r2SCAN meta-GGA gives CuTiGe (space group Pnma) a Cu NQCC (absolute value) of 4.54 MHz, a highest NQR transition frequency for Cu of 2.48 MHz, a germanium electric field gradient (V_zz) of 6.34 ×10²¹ V/m², an asymmetry parameter of the electric field gradient at Ge of 0.15, a Ge NQCC (absolute value) of 30.1 MHz and a highest NQR transition frequency for Ge of 5.00 MHz.

r2SCAN meta-GGA predicts that MoPuB4 (space group Pbam) has a ⟨V_Bader⟩(Pu) of 17.0 Å^3, a ⟨V_Bader⟩(Mo) of 12.8 Å^3 and a ⟨V_Bader⟩(B) of 8.6 Å^3.

r2SCAN meta-GGA predicts that SnMnAu2 (space group P4/mmm) has a volume per atom of 19 Å3/atom.

r2SCAN meta-GGA gives Zn2AgSr (space group R3m) an ε_1 at 633 nm of -7.9 and an imaginary permittivity ε″ at 633 nm of 7.6.